Calculated properties

PET-MAD-S 1.6 (machine-learned potential) gives In₃PAs₂ (space group No. 156) an average lattice thermal conductivity at 300 K of 23.98 W/mK, a 300 K lattice thermal conductivity (LTC) transverse to the c axis of 24.11 W/mK, a lattice contribution to the c-axis thermal conductivity at 300 K of 23.71 W/mK and a directionally averaged lattice thermal conductivity at 300 K without isotope scattering of 24.02 W/mK.
r2SCAN+D3(BJ) predicts that ordered MgTaI₀.₅Br₃.₅ (space group No. 8) has a density ρ of 5.745 g/cm3, a ⟨d_NN⟩ of 2.650 Å, a lattice parameter along the a axis of 12.70 Å, a b of 7.195 Å, a lattice parameter c of 9.182 Å and a conventional unit cell angle β of 130.9 degrees.
r2SCAN meta-GGA predicts that HgSnS (space group Pmn21) has a lowest optical-branch frequency at the BZ center (negative for an imaginary mode) of 14.35 cm-1, an average high-frequency dielectric constant of 10.17 and a static refractive index n(0) averaged over directions of 3.189.
PET-OMAD-S (machine-learned potential) predicts that SbTe₅ (space group No. 10) ((001)-plane biaxial strain: +3%, cell clamped out of plane) has a strain energy of 15.09 meV per atom and a mean in-plane stress σ_∥ (positive = tensile) of 2.381 GPa.
DFT (PBEsol) gives LiAgIn₂S₄ (space group No. 82) a lowest optical-branch frequency at the BZ center (negative for an imaginary mode) of 51.72 cm-1.
PET-OMat-S (machine-learned potential) predicts that K₂PdH₂ (space group No. 139) has a formation energy of -0.3 eV/atom.
r2SCAN meta-GGA gives Ag₂Al (space group No. 8) a lattice parameter along the a axis of 10.41 Å, a b of 2.937 Å, a lattice parameter c of 6.691 Å, a density ρ of 8.101 g/cm3, a ⟨d_NN⟩ of 2.749 Å and a conventional unit cell angle β of 103.3 degrees. In the lab, Ag2Al (Mg type (hP2), P63/mmc) shows a density of 8.12 g/cm³.
DFT-LDA gives HfTi5W2Zn4 (space group I4/mmm) (remark: doubtful: it includes the strain energy of another functional's geometry) a formation energy of -0.2 eV/atom.
DFT-LDA predicts that ordered Mg₀.₅Zn₁.₅LaAl₂ (space group No. 115) has a density of states within about 0.2 eV of the Fermi energy of 0.280 states/eV per atom.
MACE-MPA-0 (machine-learned potential) gives TiCr₃ (space group No. 71) (remark: without LO-TO splitting) a highest phonon wavenumber at q = 0 (without LO–TO splitting) of 246 cm-1.
TM gives AgCo₄Sn (space group No. 216) a formation energy of 0.2 eV/atom.
r2SCAN+rVV10 gives HfZrS2Te2 (space group P3m1) a density ρ of 5.999 g/cm3, a ⟨d_NN⟩ of 2.668 Å, a lattice parameter along the a axis of 3.819 Å, a lattice parameter c of 12.91 Å and a ⟨d_NN⟩ (Zr site, 6-fold coordination) of 2.735 Å.